Calculated properties

* CHC adsorbed on the Ir(211) surface: rev-vdW-DF2 shortest C-Ir distance (adsorbate C, surface Ir) 2.04 Å, internal C-C bond length of the adsorbate 1.45 Å, intramolecular C–H bond length of the adsorbed species 1.10 Å